First-principles data

* Ti<sub>2</sub>GaSb<sub>3</sub> in P-4m2, #115: r2SCAN meta-GGA Ga NQCC (absolute value) 32.5 MHz, highest zero-field quadrupole resonance frequency of the Ga nuclei 16.2 MHz
* Zr<sub>2</sub>Mn<sub>3</sub>Ga in R-3m, #166: r2SCAN meta-GGA Mn NQCC (absolute value) 26.0 MHz, highest zero-field quadrupole resonance frequency of the Mn nuclei 7.50 MHz, V<sub>zz</sub> at the Ga nucleus -1.68 ×10²¹ V/m², η of the EFG at Ga 0.46, Ga NQCC (absolute value) 6.94 MHz, highest zero-field quadrupole resonance frequency of the Ga nuclei 3.59 MHz
* MnNiZn in Imm2, #44: r2SCAN meta-GGA Ni NQCC (absolute value) 10.5 MHz, highest zero-field quadrupole resonance frequency of the Ni nuclei 5.78 MHz, V<sub>zz</sub> at the Zn nucleus -2.12 ×10²¹ V/m², η of the EFG at Zn 0.39, Zn NQCC (absolute value) 6.26 MHz, highest zero-field quadrupole resonance frequency of the Zn nuclei 1.83 MHz
* Ba4CrSn3O12 in Im-3m: r²SCAN+U Cr NQCC (absolute value) 31.6 MHz, highest zero-field quadrupole resonance frequency of the Cr nuclei 15.8 MHz, V<sub>zz</sub> at the Sn nucleus 3.77 ×10²¹ V/m², η of the EFG at Sn 0.04
* GeNTe in C2/m, #12: r²SCAN+rVV10 N NQCC (absolute value) 5.59 MHz, highest zero-field quadrupole resonance frequency of the N nuclei 4.22 MHz, V<sub>zz</sub> at the Te nucleus -0.72 ×10²¹ V/m², η of the EFG at Te 0.22
* EuIn<sub>2</sub>As<sub>2</sub> in P6<sub>3</sub>/mmc, #194: r²SCAN+rVV10 In NQCC (absolute value) 189 MHz, highest zero-field quadrupole resonance frequency of the In nuclei 31.5 MHz, V<sub>zz</sub> at the As nucleus -6.54 ×10²¹ V/m², η of the EFG at As 0.00, As NQCC (absolute value) 49.2 MHz, highest zero-field quadrupole resonance frequency of the As nuclei 24.6 MHz
* Ga<sub>2</sub>AlSb<sub>3</sub> in I-4m2, #119: r²SCAN+rVV10 Al NQCC (absolute value) 0.063 MHz, highest zero-field quadrupole resonance frequency of the Al nuclei 0.019 MHz
* C<sub>17</sub>H<sub>19</sub>ClO in P-1, #2: r²SCAN+rVV10 Cl NQCC (absolute value) 64.4 MHz, highest zero-field quadrupole resonance frequency of the Cl nuclei 32.3 MHz